Simulation summary

With r2SCAN + defect scattering theory, we obtain for interstitial O next to a vacancy of Y in Al3Y [P63/mmc] (remark: not checked against measurements) a Tr(Δρ$_{0}$)/(3c) (c → 0) of 61.3 μΩ cm per at.%, a Δρ$_{0}$,a/c in the dilute limit of 81.9 μΩ cm per at.% and a c-axis residual resistivity per atomic percent in the dilute limit of 20.2 μΩ cm per at.%.

With LAK on r2SCAN geometries, we obtain for Lu-doped InGaZnO$_{4}$ (R3m, 11.1% of Ga sites substituted, 1.4×10²¹ cm⁻³) (gallium and zinc occupying different crystal layers, neutral dopant superlattice, r2SCAN cell parameters of the undoped host, SOC excluded) (remark: not checked against measurements) a ΔE$_{VBM}$ (doped minus undoped, host cores aligned) of 0.011 eV, a retained spectral weight at the valence band maximum (VBM) of 98 %, a Lu character of the VBM of 0.3 %, a dopant-induced CB edge shift (host-core reference) of 0.111 eV, a Bloch character retained by the conduction band edge of 97 % and a Lu contribution to the conduction band minimum of 1.6 %.

With PBEsol at r2SCAN's lattice, we obtain for Ag on Zn's site next to interstitial Li in wurtzite ZnO [P63mc] (charge +1, Cs symmetry, local vibrational mode: the 3rd highest of 5, in a phonon gap) (remark: its lab check passed, but had no case like this) a harmonic vibrational wavenumber of 350 cm^-1.

Calculations on P42/nmc-phase ZrO$_{2}$ whose cation sites are 3.12% V and whose anion sites are 1.56% N (zero external stress, random alloy modelled by one Zr$_{31}$VO$_{63}$N SQS) with DFT (PBEsol) (remark: not checked against measurements) yield a calculated bandgap (counting any defect levels) of 2.71 eV.

Calculations on a threefold-coordinated Si with two O and one Si neighbours and an unpaired dangling bond, near the SiO$_{2}$/Si(001) interface (model 2) (0.9 Å into the amorphous SiO2 from interface 1, total charge 0, reaction: Si-Cl + H2O → Si-OH + HCl) with r2SCAN meta-GGA (remark: one path at one site in one model; not checked against measurements) yield an initial-state energy relative to the isolated neutral passivated site and gas-phase H$_{2}$O of -0.24 eV, an E(TS) w.r.t. isolated passivated site (q = 0) + gas-phase H$_{2}$O of 1.18 eV and an energy of the reaction end point, taking the isolated charge-neutral passivated site plus H$_{2}$O(g) as zero of -0.47 eV.

Calculations on substitutional Ti on the Hf site in the Ti$_{3}$AlC(001)/m-HfO$_{2}$(001)/Ti$_{3}$AlC(001) metal–insulator–metal stack (distance to the outermost electrode plane 8.4 Å, interface 2, in HfO$_{2}$ (monoclinic), coordination 7 O, sheet density 7.5×10¹³ cm⁻²) with LAK (remark: one site in one model; far spins add noise; not checked against measurements) yield a defect formation energy at the electrode's E$_{F}$, with hcp Ti and hcp Hf as reservoirs of 1.01 eV.

With ωB97X-D3(BJ), we obtain for the reaction of SiH$_{3}$N(CH$_{3}$)$_{2}$ with H$_{2}$O$_{2}$ to form SiH$_{3}$OOH and HN(CH$_{3}$)$_{2}$ in the gas phase a r_Si–O (new bond in product 1) of 1.68 Å, a first-product Mayer bond order for the newly created Si–O bond of 1.11, a net atomic charge of Si in the first product by Hirshfeld partitioning of 0.38 e, a r(H–N) for the bond formed in the second product of 1.01 Å and a H–N Mayer bond order in the second product (new bond) of 0.98.

With harmonic transition-state theory on r2SCAN+rVV10//rev-vdW-DF2, we obtain for the reaction CHNC* → CH* + CN* on Sc/Si-terminated ScSi(010) (axes c < a < b) (remark: the same calculation in rev-vdW-DF2 missed its lab check on barriers) a log₁₀ of the forward rate constant k$_{f}$ (s⁻¹) at 200 °C of 4.2, a log₁₀ of the forward rate constant k$_{f}$ (s⁻¹) at 300 °C of 5.8, a log₁₀ of the forward rate constant k$_{f}$ (s⁻¹) at 400 °C of 6.9 and a log10 k$_{b}$ (s⁻¹ per site, unit coverages) at 300 °C of -6.3.

With rev-vdW-DF2, we obtain for the reaction Al(CH$_{3}$)$_{3}$I(a) + Cu(a) → Al(CH$_{3}$)$_{2}$I(a) + Cu(CH$_{3}$)(a) on Al/Cu-terminated (001) η2-CuAl (axis setting b < c < a) (remark: this method puts whole depositions too far uphill) an energy of reaction with all species adsorbed separately of -0.86 eV.

Calculations on zinc blende GaN with Be on 25% of the cation sites and Hf on 25% of the cation sites (stress-free, one quasi-random Ga24Be12Hf12N48 cell) with r2SCAN meta-GGA (remark: not checked against measurements) yield an energy above the wurtzite phase of 74.6 meV per formula unit.

With TASK, we obtain for a V_O–H complex near the a-Al$_{2}$O$_{3}$/1L-MoS$_{2}$ interface (a-Al$_{2}$O$_{3}$ side of interface 1, d = 1.5 Å) (remark: one site in one model; one charge is only metastable; the passivant doesn't stay bonded at the defect; includes a wider rearrangement of the stack; an unsure charge correction; its depth differs with its charge; the same calculation in HSE06 missed its lab check) a trap level E$_{t}$(+3/+1) measured from E$_{V}$ of the MoS$_{2}$ monolayer of 1.93 eV.

Calculations on a C atom (bonded to 2 H, C and S) of intact adsorbed EtSH on bare Si0.5Ge0.5(100), with buckled dimers (p(2×2)) (coverage 0.82 per nm²) with r2SCAN ΔSCF on r2SCAN+rVV10 geometries (remark: not checked against measurements; one random arrangement of the alloy; less sure, as electrons probably drifted into a level that the hole pulls down) yield a core-level binding-energy shift of C 1s with respect to C bonded to 2 H, C and S in EtSH vapor of -0.88 eV and a final-state (screening) part of the C 1s shift (relative to C bonded to 2 H, C and S in gaseous EtSH) of -2.26 eV.

With harmonic transition-state theory on r2SCAN+rVV10//rev-vdW-DF2, we obtain for CHCCHO* → CHCCO* + H* on Rh(100) (remark: the same calculation in rev-vdW-DF2 missed its lab check on barriers) a log₁₀ of the forward rate constant k$_{f}$ (s⁻¹) at 200 °C of 4.3, a log₁₀ of the forward rate constant k$_{f}$ (s⁻¹) at 300 °C of 6.1, a log₁₀ of the forward rate constant k$_{f}$ (s⁻¹) at 400 °C of 7.3, a log10 k$_{b}$ (s⁻¹ per site, unit coverages) at 300 °C of 4.1 and a log10 of the reaction probability per incident gas molecule at 300 °C of 0.0.

With HISS, we obtain for gallium on the arsenic site near the Al$_{2}$O$_{3}$/In$_{0.5}$Ga$_{0.5}$As(110) interface (depth 9.1 Å into In$_{0.5}$Ga$_{0.5}$As from interface 2 (bottom In$_{0.5}$Ga$_{0.5}$As(110)/Al$_{2}$O$_{3}$ interface), bonded to 2 Ga and 2 In) (remark: one site in one model; the same calculation in HSE06 missed its lab check) an effective correlation energy U_eff at charge state +1 of 0.22 eV, an effective correlation energy U_eff at charge state 0 of 0.47 eV and an effective correlation energy U_eff at charge state -1 of 0.26 eV.

Calculations on NiAl [Pm-3m] (under a constant hydrostatic tension of 2 GPa, in tension along [100], other stresses relaxed, stress and strain counted from the hydrostatic state) with r2SCAN meta-GGA yield an enthalpy change ΔH at a tensile strain of 15% of 54.7 meV atom⁻¹, an enthalpy change ΔH at a tensile strain of 17.5% of 70.4 meV atom⁻¹, an enthalpy change ΔH at a tensile strain of 20% of 87.6 meV atom⁻¹, an enthalpy change ΔH at a tensile strain of 22.5% of 106.5 meV atom⁻¹, an enthalpy change ΔH at a tensile strain of 25% of 127.1 meV atom⁻¹ and an enthalpy change ΔH at a tensile strain of 27.5% of 150.6 meV atom⁻¹.

With HSE06 hybrid DFT, we obtain for a pair made of Zn replacing Ga and a Ga-on-As antisite in ZB GaAs (charge 0, spin 1/2, about Cs symmetry, nucleus: As with 4 Ga at 2.45 to 2.46 Å, 8.03 Å from the atom with the most spin, mean of 2 alike) (remark: probably depends on the cell's size) a ∫(ρ↑ − ρ↓) dV over the atom's Voronoi cell of 0.020 electrons, a local s-channel spin population (PAW-sphere projection) of 0.001 electrons and a p-orbital spin population in the atom's PAW sphere of 0.012 electrons.